Calculated properties

an extra N atom in amorphous Mo2C, in one cell, at the most stable site, with nearby atoms Mo 2.06, Mo 2.10, Mo 2.11, Mo 2.13, Mo 2.13, Mo 2.24 Å away, without zero-point energy | RPBE on rescaled r2SCAN geometries (remark: not checked against measurements; a cell of the glass isn't fully settled; a learned potential made the glass) | incorporation energy per atom at the most stable site (N2 gas reference): -0.88 eV
single B atom inserted into amorphous TaN, one supercell, lowest-energy site, neighbors Ta 2.18, Ta 2.21, Ta 2.21, Ta 2.25, Ta 2.30, Ta 2.37 Å, no zero-point energy | PBEsol on rescaled r2SCAN geometries (remark: not checked against measurements; a most stable site has a host atom moved to another place, and a lower one may have been missed; a learned potential made the glass) | solution energy at the most stable site per atom, relative to α-rhombohedral B: -0.63 eV
single B atom inserted into amorphous Ti37Al27C36, mean of the supercells, without zero-point correction | DFT-r2SCAN (remark: not checked against measurements; a most stable site has a host atom moved to another place, and a lower one may have been missed; a learned potential made the glass) | solution energy at the most stable site per atom, relative to α-rhombohedral B: -0.97 eV
an extra H atom in amorphous Ti42C17N41, in one cell, at the most stable site, with nearby atoms C 1.10, C 2.15, Ti 2.34 Å away, without zero-point energy | RPBE on rescaled r2SCAN geometries (remark: not checked against measurements; a learned potential made the glass) | incorporation energy per atom at the most stable site (H2 gas reference): -0.46 eV
an extra He atom in amorphous WSi2, in one cell, at the most stable site, with nearby atoms Si 2.41, Si 2.53, Si 2.55, Si 2.69, Si 2.70, Si 2.71, W 2.95, W 3.05, W 3.32, W 3.44, W 3.50 Å away, without zero-point energy | DFT-r2SCAN (remark: not checked against measurements; a most stable site has a host atom moved to another place, and a lower one may have been missed; a learned potential made the glass) | dissolution energy at the most stable site per atom, from He gas: 1.27 eV
single F atom inserted into amorphous Ta50Si20N30, in one cell, at the most stable site, with nearby atoms Ta 2.07, Si 2.48, Ta 2.63 Å away, without zero-point energy | DFT-r2SCAN (remark: not checked against measurements; the glass itself settled at a site, which makes this unsure; a learned potential made the glass) | incorporation energy per atom at the most stable site (F2 gas reference): -3.79 eV
an extra C atom in amorphous Ti42C17N41, mean over cells, without zero-point energy | PBEsol on rescaled r2SCAN geometries (remark: not checked against measurements; the glass itself settled at a site, which makes this unsure; a most stable site has a host atom moved to another place, and a lower one may have been missed; a learned potential made the glass) | solution energy per atom at the lowest-energy site, referenced to diamond: 0.28 eV